r2SCAN meta-GGA predicts that Pr3Si2O8Cl [C2/c] has a mean atomic volume of 14.4 Å^3/atom. r²SCAN+rVV10 gives monoclinic Li₂USn₃Se₆ [#12] a formation energy of -0.93 eV/atom. r²SCAN with spin–orbit coupling predicts that HfMnCu4 [F-43m] has a spin magnetisation of 0.58 T. r2SCAN meta-GGA predicts that YPd3Al2 [P6/mmm] has an EFG tensor eigenvalue Vzz for Y of 1.44 ×10²¹ V/m², an Y-site field-gradient asymmetry parameter of 0.00, an EFG tensor eigenvalue Vzz for Pd of 6.04 ×10²¹ V/m², a Pd-site field-gradient asymmetry parameter of 0.74, an absolute value of eQV_zz/h at the palladium nucleus of 96.4 MHz and a highest-frequency Pd NQR line of 26.6 MHz. r2SCAN meta-GGA predicts that rhombohedral Sc₄Pt₂Ag [#166] has an Im ε_inter at ħω = 0.5 eV of 60, an Im ε_inter at ħω = 0.75 eV of 36, an Im ε_inter at ħω = 1 eV of 29, an Im ε_inter at ħω = 1.25 eV of 25, an Im ε_inter at ħω = 1.5 eV of 17 and an Im ε_inter at ħω = 2 eV of 8.5. r2SCAN meta-GGA gives tetragonal CaLa₅Y₄ [#123] an EFG tensor eigenvalue Vzz for Ca of -0.66 ×10²¹ V/m², a Ca-site field-gradient asymmetry parameter of 0.74, an absolute value of eQV_zz/h at the calcium nucleus of 0.654 MHz and a highest-frequency Ca NQR line of 0.132 MHz. r²SCAN+U gives Co2MnTi3(PO4)6 [P1] a distance to the convex hull of 29 meV/atom and a crystal density of 3.35 g/cm³. r²SCAN+rVV10 predicts that monoclinic Li₂UTe₃ [#12] has an electron occupation of the 6d subshell per uranium atom of 2.5, an electron occupation of the 5f subshell per uranium atom of 3.0, a uranium 5f band centre (filled states only, Fermi level at zero) of -0.82 eV, an electron occupation of the 5s subshell per tellurium atom of 1.7, a tellurium 5s band centre (filled states only, Fermi level at zero) of -10.64 eV and an electron occupation of the 5p subshell per tellurium atom of 4.6. r2SCAN meta-GGA predicts that monoclinic CeP₂ (cerium diphosphide) [#14] has an electron occupation of the 5d subshell per cerium atom of 2.1, a cerium 5d band centre (filled states only, Fermi level at zero) of -3.38 eV, an electron occupation of the 4f subshell per cerium atom of 1.2, a cerium 4f band centre (filled states only, Fermi level at zero) of -0.40 eV, an electron occupation of the 3p subshell per phosphorus atom of 3.5 and a phosphorus 3p band centre (filled states only, Fermi level at zero) of -3.34 eV. r2SCAN meta-GGA gives monoclinic Nd₂Si₂O₇ (neodymium disilicate) [#14] an elastic constant C11 of 250 GPa, an elastic constant C12 of 47.2 GPa, an elastic constant C13 of 57.8 GPa, an elastic constant C22 of 191 GPa, an elastic constant C23 of 70.0 GPa and an elastic constant C33 of 251 GPa. r²SCAN+rVV10 predicts that monoclinic Sr₂LaSe₃ [#12] has a Drude plasma frequency of 3.25 eV, a √⟨v_F²⟩ of 5.93 ×10⁵ m/s, an electrical resistivity times electron MFP of 28.2 ×10⁻¹⁶ Ω m², an ωp,min of 3.00 eV, a Drude plasma energy (maximum over directions) of 3.42 eV and a ρλ along the most favorable axis of 25.9 ×10⁻¹⁶ Ω m². r2SCAN meta-GGA gives tetragonal Sc₅ZrRh₄ [#123] a mean atomic volume of 18.0 Å^3/atom.